Simulation summary

Task: estimate the r2SCAN+rVV10 result for a Pb substitutional on In (Pb_In) in HfTi₂In intermetallic [P4/mmm] (substituted fraction x = 1/8).
Answer: mean density of states in a window of roughly ±0.4 eV centred on E_F 1.115 states/eV per atom

Task: estimate the r2SCAN+rVV10 result for an Al substitutional on Ti (Al_Ti) (site 2 of 2) in zinc lead titanium nitride ZnPbTi₄N₂ [P-6m2] (substituted fraction x = 1/16).
Answer: mean density of states in a window of roughly ±0.4 eV centred on E_F 0.520 states/eV per atom

Task: estimate the DFT-HSE06 result for a S substitutional on Se (S_Se) in a sheet of Ta₂BSe₂ (substituted fraction x = 1/14).
Answer: mean density of states in a window of roughly ±0.4 eV centred on E_F 0.262 states/eV per atom

Task: estimate the DFT-r2SCAN result for a neutral H interstitial (Hᵢ) in barium rhodium antimonide Ba₆RhSb₂ [P31m] (27-atom supercell).
Answer: mean density of states in a window of roughly ±0.4 eV centred on E_F 0.757 states/eV per atom

Task: estimate the MS0 result for a Sb substitutional on Sn (Sb_Sn) in zeta-Cu₁₀Sn₃ [P6₃/m] (substituted fraction x = 1/6).
Answer: mean density of states in a window of roughly ±0.4 eV centred on E_F 0.234 states/eV per atom

Q: What does HSE12s give for infinite-layer SrCuO₂?
A: The mean density of states in a window of roughly ±0.4 eV centred on E_F is 0.142 states/eV per atom.

Q: What does r2SCAN+SOC give for YZn₁₂ intermetallic [C2/m]?
A: The mean density of states in a window of roughly ±0.4 eV centred on E_F is 0.202 states/eV per atom.

Q: What does HSEsol give for a Zn substitutional on Pd (Zn_Pd) (next to 4 Ag and 8 Pd) in Pd₃Ag intermetallic [Cmmm] (substituted fraction x = 1/27)?
A: The mean density of states in a window of roughly ±0.4 eV centred on E_F is 0.639 states/eV per atom.